α-alumina, hydrogen interstitial defect (H_i), net charge +1 e; PBEsol; H–Al distance (3rd nearest Al atom): 2.34 Å; H–Al stretching force constant for the 3rd nearest Al atom: 2.3 eV/Å²